Calculated properties

- gaseous InMe3(PMe3)⁺, doublet, cation of: trimethyl(trimethylphosphine)indium: ωB97X-D3(BJ) largest C-In-P angle 107 degrees